DFT results

- ordered Sc0.2Al0.8N [I-4m2, #119], erbium atom occupying a scandium lattice site, 1/5 substitution: GGA-PBEsol total spin moment ms of the cell 3 Bohr magnetons, largest on-site spin moment 2.851 Bohr magnetons
- Ga2Al4N3As3 [P3m1], Hg substituting for Al (next to 4 As), 1 in 12: r2SCAN+SOC near-Fermi-level density of states (DOS, window half-width ≈ 0.4 eV) 0.110 states/eV per atom